Al3Ta2, (100)-oriented film, ~9 Å thick, outermost Al replaced by Cu; r2SCAN; D(E) averaged from about 0.2 eV below to about 0.2 eV above EF 0.443 states/eV per atom
CCa2GaNi2 (#71); TASK; D(E) averaged from about 0.2 eV below to about 0.2 eV above EF 0.391 states/eV per atom
Au2GeBi2 (P-1), (010) surface, 18.0 Å film; HSE06; D(E) averaged from about 0.2 eV below to about 0.2 eV above EF 0.351 states/eV per atom
Ge2NiSr (#63), (001) surface, d_slab = 4.2 Å; LDA; D(E) averaged from about 0.2 eV below to about 0.2 eV above EF 0.768 states/eV per atom
Co2Cu3Zr3 (#189), (10-10) surface, d_slab = 11.3 Å; HSE06; D(E) averaged from about 0.2 eV below to about 0.2 eV above EF 0.517 states/eV per atom
C2NbSi (#31); PBEsol; D(E) averaged from about 0.2 eV below to about 0.2 eV above EF 0.468 states/eV per atom; isotropic shear modulus μ (Hill approximation) 59.45 GPa; VRH-averaged elastic modulus E 162.3 GPa; νH 0.365; polycrystalline longitudinal sound velocity 7.477 km/s; aggregate shear-wave velocity VS 3.446 km/s
CoFe2Mn (#25), (110) surface, d_slab = 10.2 Å; r2SCAN; D(E) averaged from about 0.2 eV below to about 0.2 eV above EF 0.523 states/eV per atom; largest atomic spin magnetic moment 3.934 μB
AlMnNiRh (#216), (110) surface, d_slab = 8.3 Å; vdW-DF-cx; D(E) averaged from about 0.2 eV below to about 0.2 eV above EF 0.537 states/eV per atom; spin polarization near the Fermi level -9.88 %; largest atomic spin magnetic moment 3.938 μB